First-principles data

r²SCAN ΔSCF gives a Sn–Ba defect pair (SnHf–BaHf) in m-HfO2 (charge -2, atom: Ba with 7 O at 2.39 to 2.65 Å, part of the defect) (remark: such values missed their lab check, which had only other elements) a Ba 3d binding energy minus that of barium substituting for hafnium in charge state -2 of 0.14 eV, a Ba 3d BE shift due to initial-state effects, relative to the Ba-on-Hf defect at q = -2 of 0.13 eV and a final-state component of the Ba 3d CLS (vs. Ba_Hf with q = -2) of 0.01 eV.